Calculated properties

formula	symmetry	method	energy above the convex hull [meV per atom]	atomization energy per atom [eV/atom]	crystallographic density D_x [g/cm^3]	experiment
Al4GeO8	C2/m, no. 12	r2SCAN meta-GGA	16	6.11	3.99	Al4GeO8 (phase not stated): density = 3.63 g/cm³